LAK predicts that orthorhombic Mg2Cd2S3Te in No. 47 has a density of states within about 0.2 eV of the Fermi level of 0.044 states/eV per atom.